First-principles data

c-BN, magnesium incorporated on the boron sublattice complexed with carbon incorporated on the boron sublattice, charge -1, spin 1/2, about C1 symmetry, nucleus: B with 4 N at 1.56 to 1.57 Å, 2.35 Å from the atom with the most spin by PBEsol on HSE06 geometries (remark: this charge is never the stable one) → isotropic ¹¹B hyperfine coupling constant 15.1 MHz, b(¹¹B) (A∥ = a + 2b) 0.87 MHz, ¹¹B nuclear quadrupole coupling eQV_zz/h -0.19 MHz, Voronoi spin population of the atom 0.018 electrons